First-principles data

DFT-r2SCAN gives Cu3GeS4 [Pmn21, #31] a density of electronic states at εF of 0.51 per eV per atom. DFT-r2SCAN predicts that RhNi9Fe2 [P4/mmm, #123] has a shortest Fe–Ni bond length of 2.48 angstrom, a Ni–Ni nearest-neighbor distance of 2.48 angstrom and a shortest Ni–Rh bond length of 2.50 angstrom. DFT-r2SCAN gives cubic Laves phase Mo2Zr a zirconium electric field gradient (Vzz) of 0.00 ×10²¹ V/m², a molybdenum electric field gradient (Vzz) of 0.80 ×10²¹ V/m², a η of the EFG at Mo of 0.00, an unsigned quadrupole coupling constant (QCC) of Mo of 0.425 MHz and a highest Mo NQR frequency of 0.128 MHz. r²SCAN+rVV10 predicts that CuTlAsSe3 [P21/m, #11] has a formation energy of -0.2 eV/atom. DFT-r2SCAN gives Ir2RhCo2Ca2B4 [Fmmm, #69] a spectral reflectance R(λ) at 450 nm of 46 %, a spectral reflectance R(λ) at 550 nm of 47 %, a spectral reflectance R(λ) at 633 nm of 50 % and a spectral reflectance R(λ) at 650 nm of 51 %. DFT-r2SCAN predicts that Ti2CoAg2S6 [C2/m, #12] has an average Bader volume of Ag of 25.4 Å^3, an average Bader volume of Co of 9.2 Å^3, an average Bader volume of Ti of 9.1 Å^3 and an average Bader volume of S of 23.6 Å^3. r²SCAN+U gives Cr3Fe2MgO8 [Cm, #8] a magnesium electric field gradient (Vzz) of -0.147 ×10²¹ V/m², a η of the EFG at Mg of 0.04, an unsigned quadrupole coupling constant (QCC) of Mg of 0.709 MHz and a highest Mg NQR frequency of 0.213 MHz. DFT-r2SCAN gives In2AuLa8 [C2/m, #12] a G-modulus of 14.5 GPa, an elastic modulus of 38.8 GPa, a Poisson ratio of 0.33, a mass per unit volume of 7.10 g cm⁻³, an incompressibility K of 37.8 GPa and a universal anisotropy index A^U of 0.86.